| compound | system | functional | min. Ca-C distance (centre to ligand) [Å] | maximum centre-to-ligand Ca–C distance [Å] | allyl-Ca-allyl angle [degrees] |
|---|---|---|---|---|---|
| gaseous Ca(allyl)2⁻ | doublet, anion of: bis(allyl)calcium | ωB97X-D3(BJ) | 2.598 | 2.639 | 120 |